DFT results

[LAK] YSb (yttrium monoantimonide) (space group Pm-3m), in the unit cell of LaSb: density of electronic states g(E) within roughly 0.2 eV on either side of the Fermi level = 0.627 states/eV per atom